Calculated properties

formula & space group & functional & remark & result \\
\hline
AlCuCoNb & P4mm & GGA-PBEsol & - & lowest optical phonon frequency at Γ (imaginary shown as negative) 152.3 cm-1 \\
B2 cobalt monoaluminide & - & GGA-PBEsol & doubtful & electronic density of states near the Fermi level (within about 0.4 eV) 0.430 states/eV per atom \\